an extra Ti atom in amorphous AlN (charge 0, mean over cells' lowest sites) was studied in r2SCAN (remark: this method missed its lab check; a learned potential made the glass), where its first-neighbour distance of the Ti atom equals 1.92 Å.
Within r2SCAN, an excess Ti atom dissolved in porous OSG (SiCOH) at two methyl groups per three Si (charge state q = +1, lowest-energy site per supercell, averaged over supercells) (remark: this method missed its lab check; the glass is a bond-switching model) is found to have a first-neighbour distance of the Ti atom of 1.74 Å.
Ti on Ga's site at the threading mixed (a+c) dislocation in GaN (P63mc) (Burgers vector 1/3⟨11-23⟩, line along [0001], glide plane (1-100), lowest core structure found, one defect per 10.4 Å of line) was studied in r2SCAN, where its nearest-neighbor distance of Ti in bulk, q = +1 equals 1.93 Å and its Löwdin atomic charge on Ti in the bulk (q = +1) equals 1.34 e.